compound & symmetry & case & theory & remark & defect density threshold for 10% suppression of κ$_{ph}$ at T = 300 K [cm^-3] & defect density threshold for 50% suppression of κ$_{ph}$ at T = 300 K [cm^-3] \\
\hline
3C-SiC & F-43m & interstitial Cu, charge +1, no free-carrier scattering & PBEsol (partly with r²SCAN force constants) + T-matrix and Boltzmann transport & the same calculation in r2SCAN missed its lab check on dopants that give free carriers; the defect's scattering is probably a little low; may not be converged in the phonon mesh & 2.2e+18 & 6e+19 \\
zinc-blende gallium monoarsenide & F$\bar{4}$3m, No. 216 & Be-for-Ga substitution (BeGa), charge -1, no free-carrier scattering & PBEsol (partly with r²SCAN force constants) + T-matrix and Boltzmann transport & the same calculation in r2SCAN missed its lab check on dopants that give free carriers; the defect's scattering is probably a little low & 4.1e+19 & 6.6e+20 \\
wurtzite AlN & P63mc & Bi on Al's site, neutral, averaged over directions & r²SCAN + T-matrix and Boltzmann transport & this method missed its lab check & 1.3e+18 & 2.9e+19 \\
diamond cubic Si & Fd-3m & Ir on Si's site, neutral, 1 unpaired electron & r²SCAN + T-matrix and Boltzmann transport & this method missed its lab check; leaves out scattering by the defect's spin or reorientation; rough, as its electronic state depends on the k-points & 8.6e+17 & 2.5e+19 \\